{"formula": "gaseous Ga(CH2SiMe3)Cl2", "case": "name: dichloro(trimethylsilylmethyl)gallium", "xc": "ωB97M-V//ωB97X-D3(BJ)", "Ga 4p share of the extra electron's orbital in the relaxed anion [%]": 35, "Ga 4s share of the extra electron's orbital in the relaxed anion [%]": 27, "Cl 3p share of the extra electron's orbital in the relaxed anion [%]": 16, "C 2p share of the extra electron's orbital in the relaxed anion [%]": 10, "share of the extra electron's orbital in the relaxed anion that lies outside the free atoms' occupied shells [%]": 6, "root-mean-square radius of the extra electron's orbital in the relaxed anion [Å]": 2.1}
{"formula": "gaseous GaEt2Cl", "case": "name: chlorodiethylgallium", "xc": "ωB97M-V//ωB97X-D3(BJ)", "Ga 4p share of the extra electron's orbital in the relaxed anion [%]": 44, "Ga 4s share of the extra electron's orbital in the relaxed anion [%]": 20, "C 2p share of the extra electron's orbital in the relaxed anion [%]": 11, "Cl 3p share of the extra electron's orbital in the relaxed anion [%]": 6, "H 1s share of the extra electron's orbital in the relaxed anion [%]": 6, "share of the extra electron's orbital in the relaxed anion that lies outside the free atoms' occupied shells [%]": 10}
{"formula": "gaseous GaMe2(vinyl)", "case": "name: dimethyl(vinyl)gallium", "xc": "ωB97M-V//ωB97X-D3(BJ)", "remark": "the ion is at best metastable", "Ga 4p share of the extra electron's orbital in the relaxed anion [%]": 53, "C 2p share of the extra electron's orbital in the relaxed anion [%]": 13, "Ga 4s share of the extra electron's orbital in the relaxed anion [%]": 13, "H 1s share of the extra electron's orbital in the relaxed anion [%]": 6, "share of the extra electron's orbital in the relaxed anion that lies outside the free atoms' occupied shells [%]": 11, "root-mean-square radius of the extra electron's orbital in the relaxed anion [Å]": 2.4}
{"formula": "gaseous GaH2(OSiMe3)", "case": "name: dihydrido(trimethylsiloxo)gallium", "xc": "ωB97M-V//ωB97X-D3(BJ)", "Ga 4p share of the extra electron's orbital in the relaxed anion [%]": 64, "Ga 4s share of the extra electron's orbital in the relaxed anion [%]": 16, "H 1s share of the extra electron's orbital in the relaxed anion [%]": 11, "O 2p share of the extra electron's orbital in the relaxed anion [%]": 5, "share of the extra electron's orbital in the relaxed anion that lies outside the free atoms' occupied shells [%]": 4, "root-mean-square radius of the extra electron's orbital in the relaxed anion [Å]": 2.0}
{"formula": "gaseous GaMe(NiPr2)", "case": "name: (diisopropylamido)(methyl)gallium", "xc": "ωB97M-V//ωB97X-D3(BJ)", "Ga 4p share of the extra electron's orbital in the relaxed anion [%]": 35, "Ga 4s share of the extra electron's orbital in the relaxed anion [%]": 32, "C 2p share of the extra electron's orbital in the relaxed anion [%]": 15, "H 1s share of the extra electron's orbital in the relaxed anion [%]": 4, "share of the extra electron's orbital in the relaxed anion that lies outside the free atoms' occupied shells [%]": 5, "root-mean-square radius of the extra electron's orbital in the relaxed anion [Å]": 2.1}
{"formula": "gaseous GaH(PH3)", "case": "name: hydrido(phosphine)gallium", "xc": "ωB97M-V//ωB97X-D3(BJ)", "Ga 4p share of the extra electron's orbital in the relaxed anion [%]": 80, "H 1s share of the extra electron's orbital in the relaxed anion [%]": 9, "P 3p share of the extra electron's orbital in the relaxed anion [%]": 7, "root-mean-square radius of the extra electron's orbital in the relaxed anion [Å]": 2.5}
{"formula": "gaseous GaMe2(OMe)", "case": "name: methoxodimethylgallium", "xc": "ωB97M-V//ωB97X-D3(BJ)", "remark": "the ion is at best metastable", "Ga 4p share of the extra electron's orbital in the relaxed anion [%]": 45, "Ga 4s share of the extra electron's orbital in the relaxed anion [%]": 18, "C 2p share of the extra electron's orbital in the relaxed anion [%]": 9, "H 1s share of the extra electron's orbital in the relaxed anion [%]": 7, "O 2p share of the extra electron's orbital in the relaxed anion [%]": 5, "C 2s share of the extra electron's orbital in the relaxed anion [%]": 4}
{"formula": "gaseous GaMe2(NC4H8)", "case": "name: dimethyl(pyrrolidino)gallium", "xc": "ωB97M-V//ωB97X-D3(BJ)", "remark": "the ion is at best metastable", "Ga 4p share of the extra electron's orbital in the relaxed anion [%]": 46, "Ga 4s share of the extra electron's orbital in the relaxed anion [%]": 16, "H 1s share of the extra electron's orbital in the relaxed anion [%]": 8, "N 2p share of the extra electron's orbital in the relaxed anion [%]": 6, "C 2p share of the extra electron's orbital in the relaxed anion [%]": 6, "share of the extra electron's orbital in the relaxed anion that lies outside the free atoms' occupied shells [%]": 14}
{"formula": "gaseous GaHI", "case": "name: hydridoiodogallium", "xc": "ωB97M-V//ωB97X-D3(BJ)", "Ga 4p share of the extra electron's orbital in the relaxed anion [%]": 34, "Ga 4s share of the extra electron's orbital in the relaxed anion [%]": 27, "H 1s share of the extra electron's orbital in the relaxed anion [%]": 19, "I 5p share of the extra electron's orbital in the relaxed anion [%]": 18, "root-mean-square radius of the extra electron's orbital in the relaxed anion [Å]": 2.2}
{"formula": "gaseous GaH2(NEtMe)", "case": "name: (ethylmethylamido)dihydridogallium", "xc": "ωB97M-V//ωB97X-D3(BJ)", "remark": "the ion is at best metastable", "Ga 4p share of the extra electron's orbital in the relaxed anion [%]": 65, "Ga 4s share of the extra electron's orbital in the relaxed anion [%]": 12, "N 2p share of the extra electron's orbital in the relaxed anion [%]": 9, "H 1s share of the extra electron's orbital in the relaxed anion [%]": 8, "share of the extra electron's orbital in the relaxed anion that lies outside the free atoms' occupied shells [%]": 5, "root-mean-square radius of the extra electron's orbital in the relaxed anion [Å]": 2.3}
{"formula": "gaseous Ga(SiCl3)Cl2", "case": "name: dichloro(trichlorosilyl)gallium", "xc": "ωB97M-V//ωB97X-D3(BJ)", "Ga 4p share of the extra electron's orbital in the relaxed anion [%]": 32, "Ga 4s share of the extra electron's orbital in the relaxed anion [%]": 25, "Cl 3p share of the extra electron's orbital in the relaxed anion [%]": 24, "Si 3s share of the extra electron's orbital in the relaxed anion [%]": 6, "share of the extra electron's orbital in the relaxed anion that lies outside the free atoms' occupied shells [%]": 9, "root-mean-square radius of the extra electron's orbital in the relaxed anion [Å]": 2.2}
{"formula": "gaseous GaH(OH)", "case": "name: hydrido(hydroxo)gallium", "xc": "ωB97M-V//ωB97X-D3(BJ)", "Ga 4p share of the extra electron's orbital in the relaxed anion [%]": 43, "Ga 4s share of the extra electron's orbital in the relaxed anion [%]": 29, "H 1s share of the extra electron's orbital in the relaxed anion [%]": 21, "root-mean-square radius of the extra electron's orbital in the relaxed anion [Å]": 2.0}
{"formula": "gaseous GaMe2(CH2SiMe3)", "case": "name: dimethyl(trimethylsilylmethyl)gallium", "xc": "ωB97M-V//ωB97X-D3(BJ)", "remark": "the ion is at best metastable", "Ga 4p share of the extra electron's orbital in the relaxed anion [%]": 59, "Ga 4s share of the extra electron's orbital in the relaxed anion [%]": 14, "C 2p share of the extra electron's orbital in the relaxed anion [%]": 7, "H 1s share of the extra electron's orbital in the relaxed anion [%]": 7, "share of the extra electron's orbital in the relaxed anion that lies outside the free atoms' occupied shells [%]": 8, "root-mean-square radius of the extra electron's orbital in the relaxed anion [Å]": 2.4}
{"formula": "gaseous GaMe2(nBu)", "case": "name: butyldimethylgallium", "xc": "ωB97M-V//ωB97X-D3(BJ)", "remark": "the ion is at best metastable", "Ga 4p share of the extra electron's orbital in the relaxed anion [%]": 53, "Ga 4s share of the extra electron's orbital in the relaxed anion [%]": 14, "H 1s share of the extra electron's orbital in the relaxed anion [%]": 9, "C 2p share of the extra electron's orbital in the relaxed anion [%]": 7, "C 2s share of the extra electron's orbital in the relaxed anion [%]": 4, "share of the extra electron's orbital in the relaxed anion that lies outside the free atoms' occupied shells [%]": 13}
{"formula": "gaseous Ga(SiMe3)Cl2", "case": "name: dichloro(trimethylsilyl)gallium", "xc": "ωB97M-V//ωB97X-D3(BJ)", "Ga 4p share of the extra electron's orbital in the relaxed anion [%]": 41, "Ga 4s share of the extra electron's orbital in the relaxed anion [%]": 19, "Cl 3p share of the extra electron's orbital in the relaxed anion [%]": 14, "Si 3p share of the extra electron's orbital in the relaxed anion [%]": 9, "share of the extra electron's orbital in the relaxed anion that lies outside the free atoms' occupied shells [%]": 8, "root-mean-square radius of the extra electron's orbital in the relaxed anion [Å]": 2.2}